First-principles data

| formula | space group | case | functional | remark | result | observed |
|---|---|---|---|---|---|---|
| AsSbSeTe2 | - | sheet | GGA-PBE | doubtful | IP 5.50 eV | - |
| HfO<sub>4</sub>Ti | P4/mmm | - | HSE06 | - | calculated band gap 2.80 eV | HfO4Ti (orthorhombic, Pbcn): optical gap 3.42 eV (film, as deposited, indirect allowed transition, XPS Hf:Ti 0.48:0.52, optical absorption) |
| cubic Cs3Sb | Fm-3m | -3% uniaxial strain along [110], other dimensions held | GGA-PBE | - | m<sub>e</sub>* 0.16 m_0 | - |
| MnFe3Ni12 | P4/mmm | - | GGA-PBEsol | - | a 3.495 Å; lattice constant c 13.97 Å; mass density 9.014 g cm⁻³; ⟨d<sub>NN</sub>⟩ 2.459 Å; shortest Ni nearest-neighbour distance 2.449 Å; longest Ni bond length in the first coordination shell 2.496 Å | - |
| NTiW | P31m | - | PET-MAD-S 1.6 (machine-learned potential) | - | lowest optical phonon frequency at Γ (imaginary shown as negative) 98.49 cm-1 | - |
| GeO<sub>8</sub>Si<sub>3</sub> | P2/m | uniaxial strain ε = +2% along [100] | GGA-PBEsol | - | total energy per atom referenced to zero strain 2.648 meV atom⁻¹; uniaxial stress (+ tensile, − compressive) 5.467 GPa | - |
| Pt<sub>3</sub>S<sub>5</sub>Se | - | two-dimensional crystal, biaxial strain ε<sub>∥</sub> = +1.5% | HSE06@PBE | - | calculated minimum direct band gap 2.597 eV | - |
| Fe3Li | Pm-3m | - | PET-OMat-S (machine-learned potential) | - | polycrystalline shear modulus in the Voigt-Reuss-Hill approximation 27.00 GPa; Hill-averaged Young's modulus 73.55 GPa; elastic stiffness c11 92.45 GPa; elastic stiffness c12 87.04 GPa; elastic stiffness c44 77.48 GPa; Poisson's ratio (Voigt–Reuss–Hill average) 0.362 | - |
| BN | - | two-dimensional crystal | PBE0@PBE | - | electron affinity (EA) 0.68 eV | - |
| InTe | Fm-3m | (001) biaxial strain, ε = -3.6% | GGA-PBEsol | without LO-TO splitting | maximum zone-center phonon frequency (no LO-TO splitting) 129 cm-1 | - |
| Bi<sub>2</sub>Ge<sub>2</sub>Te<sub>5</sub> | Cm | (001) biaxial strain, ε = -1.6% | GGA-PBE | doubtful: the k-points may have missed a band edge, or a crossing of bands | calculated band gap 0.21 eV | - |
| Al<sub>2</sub>Ni | P-3m1 | (0001) biaxial strain, ε = +1% | r²SCAN | without LO-TO splitting | maximum zone-center phonon frequency (no LO-TO splitting) 367 cm-1 | - |